Computed values

RaFeBr₄ [I4₁22, #98] | r2SCAN+U+rVV10 | nearest-neighbour Fe–Br distance 2.45 Å | nearest-neighbour Ra–Br distance 3.34 Å